Simulation summary

* MoPt5Cu4 (space group P4/mmm), (110) surface, 3.9 Å film: PBEsol surface energy 2.32 J/m2
* tetragonal VW4Si3 (space group I4/mcm), (100) facet, t_film = 9.6 Å: r2SCAN surface energy 3.08 J/m2
* tetragonal CdHg4SSe4 (space group I-4m2), (100) facet, t_film = 6.4 Å: LDA (remark: doubtful: it includes the strain energy of another functional's geometry) surface energy 0.36 J/m2
* tetragonal Pt2Cu (space group I4/mmm), (001) facet, t_film = 5.6 Å: PBEsol surface energy 2.23 J/m2
* LuWO4 (space group P2/c), (010) surface, 16.4 Å film: HSE06 (remark: doubtful: it includes the strain energy of another functional's geometry) surface energy 0.62 J/m2
* monoclinic TiNbSi4 (space group C2/m), (110) facet, t_film = 10.2 Å: MS-PBEl (remark: doubtful: it includes the strain energy of another functional's geometry) surface energy 1.74 J/m2
* Cr2InCl6 (space group P-31m), (11-20) surface, 6.2 Å film: LDA (remark: doubtful: it includes the strain energy of another functional's geometry) surface energy 0.29 J/m2
* hexagonal Sc2Ni3Zn (space group P63/mmc), (10-10) facet, t_film = 8.6 Å: PET-OMat-S (machine-learned potential) surface energy 1.62 J/m2
* ThSe (space group Pm-3m), (110) surface, 20.4 Å film: PET-MAD-S 1.6 (machine-learned potential) surface energy 0.79 J/m2
* orthorhombic Sc2TiRu3Si3 (space group Amm2), (010) facet, t_film = 11.6 Å: PBEsol surface energy 2.41 J/m2
* orthorhombic MgYAl4 (space group Immm), (100) facet, t_film = 6.7 Å: r2SCAN+rVV10 surface energy 1.28 J/m2
* orthorhombic CdZn2Te3 (space group Cmc21), (100) facet, t_film = 13.1 Å: GAM (remark: doubtful: it includes the strain energy of another functional's geometry) surface energy 0.14 J/m2
* cubic Rb2LaOsO6 (space group Fm-3m), (110) facet, t_film = 6.0 Å: r2SCAN surface energy 0.79 J/m2
* monoclinic Cs2Po5 (space group C2/m), (001) facet, t_film = 15.9 Å: HSE06 (remark: doubtful: it includes the strain energy of another functional's geometry) surface energy 0.14 J/m2
* trigonal PdNi3GeSi (space group P3m1), (11-20) facet, t_film = 4.0 Å: AM05 (remark: doubtful: it includes the strain energy of another functional's geometry) surface energy 1.94 J/m2
* tetragonal ScZrAl (space group I4mm), (110) facet, t_film = 11.1 Å: HISS (remark: doubtful: it includes the strain energy of another functional's geometry) surface energy 1.60 J/m2